Calculated properties

Ga2TeSe (C2/m), freestanding sheet, 3 layers thick
functional: r2SCAN+D3(BJ)
remark: doubtful
mean electron mass: 0.22 electron masses

Mg5PdIn (P4/mmm), silver atom occupying an indium lattice site (Ag(In)), sublattice concentration 1/4
functional: r2SCAN+SOC
density of states within about 0.4 eV of the Fermi level: 0.359 states/eV per atom

Ag2Cu2TeO6, (010)-oriented slab, about 9 Å thick, orientation given in the ordered crystal's axes, with cobalt in place of the outermost copper
functional: r²SCAN
ionization potential: 5.07 eV

TaNb14Rh (P4/mmm), neutral Ta-on-Nb antisite (site 4 of 5), 32-atom cell
functional: r²SCAN
density of states within about 0.4 eV of the Fermi level: 1.110 states/eV per atom

Au2Ag3 (R-3m)
functional: DFT-LDA
remark: without LO-TO splitting
top optical phonon: 194 cm⁻¹

Sc4GeN3 (P63/mmc), tin atom occupying a germanium lattice site (Sn(Ge)), sublattice concentration 1/6
functional: GGA-PBEsol
density of states within about 0.4 eV of the Fermi level: 0.194 states/eV per atom

MoVC2 (P-3m1)
functional: DFT-LDA
density of states within about 0.2 eV of the Fermi level: 0.718 states/eV per atom
mean Fermi velocity: 3.154 10⁵ m/s

Ti2Se (C2/m)
functional: r2SCAN+SOC
density of states within about 0.4 eV of the Fermi level: 0.860 states/eV per atom

Ni3Sn (P63/mmc), (10-10) surface, 4.5 Å film
functional: GGA-PBEsol
work function: 4.64 eV

Ba2ScPd4Sb3 (P-4m2), neutral palladium-site vacancy (V(Pd)) (site 2 of 3), supercell size: 30 atoms
functional: r²SCAN
mean outward shift of the defect site's first shell of neighbours: 0.012 Å
largest shift of a host atom: 0.088 Å

Heusler ScPd2Sn, tantalum atom occupying a scandium lattice site (Ta(Sc)), sublattice concentration 1/8
functional: GGA-PBEsol
substitution energy: 2.14 eV

Ba4Ni4SiGe7 (Cm)
functional: GGA-PBEsol
longitudinal speed of sound in a polycrystal: 4.331 km/s
transverse speed of sound in a polycrystal: 2.381 km/s
elastic Debye temperature: 287.1 K

HfP2O6F2 (P-3m1), freestanding sheet, 2 layers thick
functional: HISS+SOC
calculated smallest direct gap: 7.867 eV

Nb14WZn (P4/mmm)
functional: r2SCAN+SOC
density of states within about 0.4 eV of the Fermi level: 1.031 states/eV per atom

(11-20)-oriented Ge5Si4C surface (R3m), 5.7 Å thick film
functional: r²SCAN
work function: 4.65 eV

(101)-oriented YCoSb2 surface (P4/nmm), 7.8 Å thick film
functional: HSE
net moment: 0.42 μB per atom